At the r2SCAN+rVV10 level, a Hf atom (bonded to 4 N, and to 2 Ge of the surface) of intact adsorbed Hf(NMe2)4 on bare Ge(100) in the p(2×2) buckled-dimer reconstruction (adsorbate coverage of 0.78 per nm²) shows a shortest bond length Hf-N of 2.03 Å, a longest bond length Hf-N of 2.33 Å, a shortest bond length Hf-Ge (to the surface) of 3.10 Å, a longest bond length Hf-Ge (to the surface) of 3.12 Å and a height above the adsorbate-free surface's top heavy atom of 1.9 Å. According to r2SCAN+rVV10, a Hf atom (bonded to 4 N, and to O and N of the surface) of intact adsorbed Hf(NMe2)4 on HfO2(001) (monoclinic, aminated, 3.8 bridging NH2 + 3.8 bridging OH per nm²) (adsorbate coverage of 0.95 per nm²) (remark: the surface is metastable, as it has a lower form; at best metastable, as a reacted form is lower) has a shortest bond length Hf-N of 2.05 Å, a longest bond length Hf-N of 2.40 Å, a bond length Hf-O (to the surface) of 2.11 Å, a bond length Hf-N (to the surface) of 2.77 Å and a height above the adsorbate-free surface's top heavy atom of 1.7 Å. At the r2SCAN+rVV10 level, a Hf atom (bonded to 4 N, and to O of the surface) of intact adsorbed Hf(NMe2)4 on amorphous Si2N2O terminated with 1.7 NH2, 3.4 OH and 3.4 NH per nm² (adsorbate coverage of 0.85 per nm²) (remark: one small patch, and a learned potential made the glass; the surface is metastable, as it has a lower form) shows a shortest bond length Hf-N of 2.03 Å, a longest bond length Hf-N of 2.10 Å, a bond length Hf-O (to the surface) of 2.69 Å and a height above the adsorbate-free surface's top heavy atom of 1.5 Å. According to r2SCAN+rVV10, a Hf atom (bonded to 4 N, and to N of the surface) of intact adsorbed Hf(NMe2)4 on bare, distorted (100) surface of cubic TaN (adsorbate coverage of 0.65 per nm²) (remark: the thin slab distorts; the surface is metastable, as it has a lower form) has a shortest bond length Hf-N of 2.06 Å, a longest bond length Hf-N of 2.29 Å, a bond length Hf-N (to the surface) of 2.06 Å and a height above the adsorbate-free surface's top heavy atom of 2.1 Å.